Simulation summary

Calculations on an O atom (bonded to 1 In and 3 Zn; 3.58 Å from the defect) at an O vacancy holding one H (charge +1; as H on metal; the missing O was bonded to 1 Ga and 3 Zn; nearest metals Ga at 1.8 Å, Zn at 1.9 Å, Zn at 2.9 Å, Zn at 3.1 Å and Ga at 3.3 Å) in non-crystalline InGaZnO4 formed by cooling at 3 kelvin per picosecond with r2SCAN (remark: not checked against measurements; a learned potential made the glass; includes a lasting rearrangement of the glass; without the cell's charged background, about 0.2 eV higher per unit of positive charge; with the core hole its sign may differ) yield an initial-state O 1s binding-energy shift (relative to its element's mean in the defect-free film) of 0.30 eV and an initial-state O 1s binding-energy shift (relative to the same atom without the defect) of -0.03 eV.
With r2SCAN, we obtain for an O atom (bonded to 2 Ga and 1 Zn; 2.61 Å from the defect) at interstitial H (charge +1; as a hydroxyl; nearest metals Ga at 2.3 Å, Zn at 2.4 Å, Ga at 2.5 Å, Ga at 2.9 Å and In at 3.3 Å) in amorphous InGaZnO_x (In/Ga/Zn molar ratio 2/1/2) (remark: not checked against measurements; a learned potential made the glass; includes a lasting rearrangement of the glass; without the cell's charged background, about 0.2 eV higher per unit of positive charge; with the core hole its sign may differ) an initial-state O 1s binding-energy shift (relative to its element's mean in the defect-free film) of 0.01 eV and an initial-state O 1s binding-energy shift (relative to the same atom without the defect) of -0.09 eV.